First-principles data

Na₂SiMoN₄ [#82], biaxial ε_∥ = +3%, (001) plane; vdW-DF-C09; average volume per atom 13.9 Å^3/atom